Experimentally, unstrained O6V2W (trirutile, P42/mnm) has a = 4.629, c = 8.912 Å (X-ray powder diffraction) and a density of 6.64 g/cm³ (powder, X-ray density).
Task: estimate the DFT-r2SCAN result for O6V2W [P42/mnm] (+1.5% uniaxial strain along [100]).
Answer: c-axis lattice parameter 8.835 Å, crystal density 6.676 g/cc, average distance from each atom to its closest neighbor 1.939 Å, minimum distance from O to its nearest neighbors 1.928 Å, longest O–X distance (X = first-shell neighbor) 2.014 Å and average transverse strain -0.591 %